First-principles data

* In2Al3AsSb4 (space group R3m): PBEsol atomic volume 30 Å3/atom